First-principles data

Pt$_{2}$GeSi (Pmn2$_{1}$), pressurized to 10 GPa | PBEsol | near-Fermi-level density of states (DOS, window half-width ≈ 0.2 eV): 0.223 states/eV per atom
Ga$_{2}$BAs$_{3}$ (P3m1), +2% biaxial strain in (0001), no Poisson relaxation | r2SCAN (remark: without LO-TO splitting) | highest phonon wavenumber at q = 0 (without LO–TO splitting): 632 cm⁻¹
SnSi$_{9}$ (I$\bar{4}$m2) | PET-OMAD-S (machine-learned potential) | volume per atom: 21.3 A^3/atom
VMoSe$_{4}$ (P$\bar{6}$m2), pressurized to 6 GPa | PBE | DOS(E$_{F}$): 0.263 states/eV per atom | spin polarization near the Fermi level: -45.39 % | maximum atom-resolved spin moment: 0.990 μ_B
In$_{4}$Te$_{2}$SeS (Cm), -1.5% isotropic strain within the (100) plane | HSE06@PBE | calculated E$_{g}$^dir: 1.049 eV
KNaGeF$_{6}$ (F$\bar{4}$3m) | PET-MAD-S 1.6+D3(BJ) (machine-learned potential) | longitudinal sound speed in the polycrystalline material: 4.790 km/s | isotropic aggregate V$_{S}$: 2.691 km/s | Θ$_{D}$ (elastic): 365.5 K
InGa$_{7}$Se$_{4}$S$_{4}$ (Cm), under uniaxial strain of +2% in the [010] direction | PBE+D3(BJ) | volume per atom: 23.9 A^3/atom
Nb$_{3}$VS$_{8}$ (Pmm2) | PBEsol | magnetic moment per atom: 0.10 μB/atom